organosilicate glass (SiCOH) with 25% of its bridges as Si-CH2-Si (Si32C16O48H32 model), reaction Si-O + HBr → Si-Br + H-O of one molecule with one Si-O bond, attack on Si bonded to 4 O, cleaving one typical 1.6 Å bond to O that bridges 2 Si at 158° by r²SCAN+rVV10 (remark: this method missed its lab check on reaction energies; the glass is a bond-switching model; the attacked bond doesn't fully break) -> free energy change of the reaction at 25 °C with every gaseous species at 1 bar 1.76 eV, free energy change of the reaction at 400 °C with every gaseous species at 1 bar 2.34 eV, free energy change of the reaction at 900 °C with every gaseous species at 1 bar 3.07 eV